Computed values

Calculations on an O atom (bonded to 3 In and 1 Zn at 2.10 to 2.38 Å) in non-crystalline In–Ga–Zn oxide with [In]:[Ga]:[Zn] = 3:1:2 (quenched, defect-free, sample ID 4) with LAK on r²SCAN geometries (remark: such values missed their lab check; a learned potential made the glass) yield a ¹⁷O quadrupolar coupling constant C_Q of 3.13 MHz. With r²SCAN+rVV10//rev-vdW-DF2, we obtain for RhCl(CO)2 on Al/Rh-terminated RhAl(110) (remark: the same calculation in rev-vdW-DF2 missed its lab check on binding energies; some starts fell apart, so it may be short-lived) an adsorption Gibbs free energy ΔG_ads(T, p) at T = 200 °C and p = 10 Pa, harmonic approximation of -2.28 eV, an adsorption Gibbs free energy ΔG_ads(T, p) at T = 300 °C and p = 10 Pa, harmonic approximation of -1.99 eV and an adsorption Gibbs free energy ΔG_ads(T, p) at T = 400 °C and p = 10 Pa, harmonic approximation of -1.71 eV. With r²SCAN on HSE06 geometries, we obtain for a complex of substitutional gold and an interstitial fluorine atom (Au_Si–F_i) in diamond cubic Si in Fd-3m (charge 0, spin 1, about Cs symmetry, nucleus: Au with 5 Si at 2.41 to 2.96 Å and 1 F at 2.50 Å, part of the defect, 2.41 Å from the atom with the most spin) (remark: the ground state is unsure) a Voronoi spin population of the atom of 0.248 electrons. With r²SCAN+rVV10, we obtain for a surface In atom (bonded to 4 O, and to O of the adsorbate; 1.2 Å below the adsorbate-free surface's top heavy atom) beside intact adsorbed RuO4 on bare a-InGaZnO4 (θ = 0.86 nm⁻²) (remark: one small patch, and a learned potential made the glass) a shortest In-O bond distance of 1.97 Å, a length of the longest indium–oxygen bond of 2.31 Å and a length of the In-O bond to the adsorbed species of 2.23 Å. Calculations on the reaction TiCpCl* → TiCl* + (Cp)* on Si-terminated TiSi(210) (axes b < c < a) with optB88-vdW//rev-vdW-DF2 (remark: the same calculation in rev-vdW-DF2 missed its lab check; DFT didn't follow the whole path) yield a forward barrier E_a,fwd, referenced to the adsorbed reactant of 1.64 eV. With optB88-vdW//rev-vdW-DF2, we obtain for the reaction Al(MeCp)(CH3)* → Al(MeCp)* + CH3* on Al/Sc-terminated Al3Sc(111) (remark: this method puts whole depositions too far uphill) a reaction energy at infinite separation of the adsorbed species of -0.04 eV. With r2SCAN, we obtain for Ga9Pd2Lu3 in Immm (structure optimized with r2SCAN, axes chosen so that c > b > a) a G/A (ballistic) across (111) of 0.225 ×10¹⁵ S/m². With HSE06 ΔSCF on r²SCAN geometries, we obtain for an In atom (with a share of the trapped electrons; neighbours O at 2.14, 2.17, 2.22 and 2.24 Å; nearest metal In at 2.90 Å; 4.18 Å from the defect) at interstitial H (charge -1; as a hydroxyl; nearest metals Zn at 2.2 Å, Zn at 2.7 Å, In at 2.7 Å, Zn at 2.7 Å and Zn at 2.8 Å) in non-crystalline In–Ga–Zn oxide with [In]:[Ga]:[Zn] = 1:1:4 (remark: not checked against measurements; a learned potential made the glass; it may ionize in a larger cell; metals trap two of the electrons, and in HSE06 such forms are almost never as stable as charge +1; without the cell's charged background, about 0.2 eV higher per unit of positive charge) an E_B(In 3d) − ⟨E_B(In 3d, defect-free film)⟩ of -0.78 eV. Calculations on Ru in P63/mmc (under uniaxial compression along [0001], all other stress components relaxed) with r2SCAN yield a change in volume when compressed to 12% strain of -2.5 %, a change in volume when compressed to 14% strain of -1.6 %, a change in volume when compressed to 16% strain of -0.1 % and a change in volume when compressed to 18% strain of 3.4 %. With r²SCAN-D4/SMD//B3LYP-D4, we obtain for aqueous Si–Si bond cleavage in SiH2(SiH3)-SiH3 (a cluster model of silicon) by H2O with the assistance of NH3 (with 3 extra explicit water molecules and 1 M etchant, via an associative route) (remark: this method missed its lab check; the change with temperature is unreliable) a log10 of the per-bond transition state theory rate in s⁻¹ at 80 °C in 1 M etchant of -0.9. With HSE06, we obtain for wurtzite Al0.83Sc0.17N doped with 16.7% Y on the cation sites (fully relaxed, single Al32Sc8Y8N48 SQS, single domain) (remark: not checked against measurements) a piezoelectric modulus e33 of 2.27 C/m², a piezoelectric modulus e31 of -0.72 C/m², a piezoelectric modulus e15 of -0.33 C/m² and a substrate-clamped piezoelectric coefficient (e31,f) of -2.02 C/m². Calculations on wurtzite AlN with substitutional Hf (2.08% of cations) and substitutional C (2.08% of anions) (unstressed, disorder represented by a single Al47HfCN47 quasirandom cell) with r²SCAN+rVV10 yield an effective coordination number (ECN) of Al of 4.0, an average bond distance of Al to its bonded neighbors of 1.893 Å, an effective coordination number (ECN) of Hf of 4.1, an average bond distance of Hf to its bonded neighbors of 2.068 Å, an effective coordination number (ECN) of N of 4.0 and an average bond distance of N to its bonded neighbors of 1.894 Å. Calculations on wurtzite AlN with Lu on 8.33% of the cation sites ((0001) film at -2% biaxial strain, one quasi-random Al44Lu4N48 cell, single domain) with PBEsol (remark: not checked against measurements) yield an elastic stiffness constant C11 of 370 GPa, an elastic stiffness constant C12 of 161 GPa, an elastic stiffness constant C13 of 121 GPa, an elastic stiffness constant C33 of 354 GPa and an elastic stiffness constant C44 of 92 GPa. Calculations on a pair of neutral Li and Tl atoms in vacuum (lowest-energy state found, zero impact parameter, as a function of c.m. collision energy) with scalar-relativistic CCSD(T) (remark: not checked against measurements) yield a minimum internuclear distance at a collision energy of 300 eV of 0.561 Å and a minimum internuclear distance at a collision energy of 1000 eV of 0.3645 Å. With scalar-relativistic MP2, we obtain for a pair of neutral Sc and Os atoms in vacuum (lowest-lying state found, measured from the free-atom dissociation limit) (remark: not checked against measurements; lacks spin-orbit coupling, which matters here) an interaction energy ΔE_int at 1 Å of 127.5 eV, an interaction energy ΔE_int at 1.1 Å of 74.77 eV and an interaction energy ΔE_int at 1.2 Å of 42.41 eV. Calculations on a Zn atom (bonded to 4 O; 3.96 Å from the defect) at an O vacancy (charge +2; the missing O was bonded to 3 In and 1 Zn; nearest metals Zn at 1.7 Å, In at 2.6 Å, In at 2.7 Å, In at 2.8 Å and Zn at 3.2 Å) in amorphous In-Zn oxide (In:Zn = 1:3) with r2SCAN (remark: such values missed their lab check; a learned potential made the glass; includes a lasting rearrangement of the glass) yield a C_Q(⁶⁷Zn) of 24.9 MHz and an EFG asymmetry parameter η of 0.55. With B2GP-PLYP-D3(BJ)//ωB97X-D3(BJ), we obtain for the gas-phase ion-pair formation e⁻ + HfCl4(SMe2) → HfCl4⁻ + Me2S⁺ + e⁻ (remark: not checked against measurements) a thermodynamic threshold (T = 0 K) of 8.34 eV. Calculations on layered hexagonal (held flat) AlN with Ca on 8.33% of the cation sites and Hf on 8.33% of the cation sites (stress-free, one quasi-random Al40Ca4Hf4N48 cell) with PBEsol (remark: not checked against measurements) yield an a of 3.390 Å and a cell parameter c of 4.282 Å. Calculations on gaseous Mo(CO)2(NO) (name: dicarbonyl(nitrosyl)molybdenum) with CCSD(T)//ωB97X-D3(BJ) (remark: not checked against measurements; spin-contaminated) yield a vertical IE of 6.96 eV, an AIE of 6.62 eV, an adiabatic electron affinity of 1.93 eV and an anion VDE of 2.35 eV. Calculations on the gas-phase dissociation Mo(CO)(NO) → Mo(NO) + CO with ωB97M-V//ωB97X-D3(BJ) (remark: not checked against measurements; a ground state's spin is unsure; spin-contaminated) yield a bond dissociation energy (BDE) at 0 K of 0.97 eV. Calculations on a 3-monolayer WSe2 film with AbA–BcB–CaC stacking order (stacking listed bottom to top, anions in uppercase) with HSE06 on r²SCAN+rVV10 geometries (remark: not checked against measurements) yield a V_2 − V_1 (mean electrostatic potential at each layer's atoms, layers numbered from the bottom) of -36.8 mV and a V_3 − V_2 (mean electrostatic potential at each layer's atoms, layers numbered from the bottom) of -51.0 mV. With LAK, we obtain for Pb3Ca5 in P63/mcm (r2SCAN-relaxed structure) an average Fermi velocity of 2.68 ×10⁵ m/s. Calculations on tetragonal P42/nmc ZrO2 with Al and W substituting 6.25% and 3.12% of the cations, respectively (unstressed, disorder represented by a single Zr29Al2WO64 quasirandom cell) with HSE06 (remark: not checked against measurements; the tetragonal cell is distorted, and is tetragonal only on average) yield an average high-frequency dielectric constant ε_∞ of 4.60. Calculations on Al8Cu4Lu in I4/mmm (r2SCAN-relaxed structure) with r²SCAN with spin–orbit coupling yield a ρλ along the a axis at constant λ of 17.9 ×10⁻¹⁶ Ω m², a (ρ₀λ)_c, constant mean free path of 15.7 ×10⁻¹⁶ Ω m² and a resistivity-mean free path product ρλ in the constant-λ approximation (from the orientationally averaged conductivity) of 17.1 ×10⁻¹⁶ Ω m². Calculations on the reaction Al(C2H5)* + 2 F* → AlF2(C2H5)(g) at the added Al atom (originally bonded to 5 F) on α-AlF3(01-12) with one added AlF3 unit (1.92 nm² cell) with HSE06-D3(BJ)//r²SCAN+rVV10 (remark: not checked against measurements) yield a desorption energy of the volatile etch product of 3.13 eV. With r2SCAN, we obtain for H interstitial in amorphous Ga-Zn-O (Ga:Zn = 5:1) (H attached to both Ga (1.55 Å) and Zn (2.06 Å), 2.30 Å from the closest O, charge state q = -1) (remark: a learned potential made the glass; this method's wavenumbers just missed their lab check) an ω_max of H (harmonic) of 2028 cm^-1 and a net atomic charge of H from Bader analysis of -0.42 e. With r2SCAN, we obtain for a complex of nitrogen-site carbon and silicon-site phosphorus (C_N–P_Si) in β-Si3N4 (charge state 0, at the N site coordinated by 3 Si at 1.73–1.74 Å) (remark: such values missed their lab check) an initial-state N 1s core-level binding-energy shift relative to the perfect crystal (single atom 2.1 Å from the defect center, lower value of the 2 inequivalent sites at that distance) of 0.66 eV, a N 1s BE shift vs. defect-free bulk in the initial-state approximation (single atom 2.1 Å from the defect centre, higher-valued of 2 environments at this distance) of 0.72 eV, a ΔE_B(N 1s) w.r.t. perfect bulk (initial-state approx., 1 atom, 2.2 Å from defect center) of 0.75 eV, a ΔE_B(Si 2p) w.r.t. perfect bulk (initial-state approx., 1 atom, 2.3 Å from defect center) of -0.59 eV, a ΔE_B(Si 2p) w.r.t. perfect bulk (initial-state approx., 1 atom, 2.4 Å from defect center) of -0.59 eV and a N 1s binding-energy shift from the defect-free crystal in the initial-state approximation (average of 2 atoms 3.0 Å from the defect center) of -0.16 eV. Calculations on a Ga atom (bonded to 5 O; to 4 O without the defect; 3.51 Å from the defect) at an O vacancy (charge +2; the missing O was bonded to 3 Ga; nearest metals Ga at 1.7 Å, Ga at 1.9 Å, Zn at 3.1 Å, Zn at 3.3 Å and Ga at 3.4 Å) in non-crystalline In–Ga–Zn oxide with [In]:[Ga]:[Zn] = 1:3:2 with r2SCAN (remark: such values missed their lab check; a learned potential made the glass; includes a lasting rearrangement of the glass) yield a ⁷¹Ga quadrupole coupling C_Q (eQV_zz/h) of -11.9 MHz and an EFG asymmetry parameter η of 0.75. With r²SCAN+rVV10, we obtain for polar orthorhombic Hf0.5Zr0.5O2 (space group 29) with cation-site Sr at 3.12% and compensating O vacancies on 1.56% of the O sublattice (unstressed, disorder represented by a single Zr16Hf15SrO63 quasirandom cell) a volume/cation of 33.77 Å^3 and a mean polar shift of the anions from ideal fluorite positions of 0.280 Å. With r2SCAN, we obtain for the anti-phase boundary on the (110) plane in SiC in F-43m (laterally shifted from the ideal geometry, n = 2×10²⁰ cm⁻³) an excess volume per unit fault area, ΔV/A of 0.09 Å. With ωB97M-V//ωB97X-D3(BJ), we obtain for the gas-phase dissociation AlMe(NH2)⁺ → Al(NH2)⁺ + CH3 (remark: not checked against measurements) a ΔE of dissociation at 0 K of 3.78 eV. With scalar-relativistic r²SCAN, we obtain for a pair of neutral He and Se atoms in vacuum (lowest-energy state found, zero impact parameter, as a function of c.m. collision energy) (remark: not checked against measurements) a minimum internuclear distance at a collision energy of 1000 eV of 0.2337 Å and a minimum internuclear distance at a collision energy of 3000 eV of 0.1336 Å.